DFT results

Formula	Symmetry	System	Method	Remark	Result	expt.
ZnSiP₂	Pna2₁	under uniaxial strain of -0.75% in the [100] direction	DFT-HSE06	-	calculated smallest direct gap 2.171 eV; median energy of optical transitions 5.533 eV; strain-induced change in total energy 0.546 meV per atom; axial stress under uniaxial loading (tensile positive) -1.136 GPa	unstrained ZnSiP2 (chalcopyrite, I-42d): smallest direct gap 2.96 eV (298 K, at Gamma)
TiCo2Sn	P4/mmm	+0.5% biaxial strain in the (001) plane	mBEEF	-	net magnetization 0.52 Bohr magnetons per atom	unstrained TiCo2Sn (full Heusler, Fm-3m): saturation moment per atom 0.49 μB
HfAg₂SSe₂	C2/m	-	DFT-r2SCAN	-	E_form -0.83 eV per atom	-
Cu₃Al₂Co₂	I4mm	-	DFT-PBEsol	-	cell volume per atom 11.5 Å3/atom	-
RbNiO6I	P312	at 3 GPa	PBEsol+U	doubtful	direction-averaged hole mass mh (harmonic mean) 4.137 mₑ	-
SrCuO2	Cmcm	-	DFT-r2SCAN	-	first-shell Sr bond distance (max.) 2.671 Å	-
Sc2TiVO6	R3	-	DFT-HSE06	not the ground state; doubtful: it includes the strain energy of another functional's geometry	E_form -3.34 eV per atom	-
Al₃Cr	I4/mmm	-	DFT-HSE06	-	polycrystalline transverse sound velocity 4.701 km s⁻¹; Debye temperature derived from elastic moduli 620.1 K	-
Pt₂HfSSe₅	P3m1	-	r2SCAN+rVV10	-	E_form -0.82 eV per atom	-
ScGaCu₂S₄	I4̄	-	DFT-r2SCAN	-	theoretical density 3.889 g cm⁻³; mean nearest-neighbour distance 2.317 Å; cell length a 5.360 Å; c-axis length 11.00 Å; mean bond length between the Sc site and its 4 nearest neighbours 2.458 Å	-
RbSrCl3	P4/mbm	-	BEEF-vdW	doubtful: it includes the strain energy of another functional's geometry	E_form -2.47 eV per atom	-
TaTlCsCl₆	P3m1	-	DFT-r2SCAN	-	cell volume per atom 29.2 Å3/atom	-